{"formula": "monoclinic Mg4ZnSeTe4", "sg": "Cm", "case": "+2.25% biaxial strain in the (001) plane, other dimensions held", "xc": "HSE06", "electron effective mass [m0]": 0.17}
{"formula": "trigonal IrCo4Ni3", "sg": "P3m1", "xc": "r2SCAN", "isotropic aggregate VS [km/s]": 3.116, "elastic Debye temperature θD [K]": 460.9}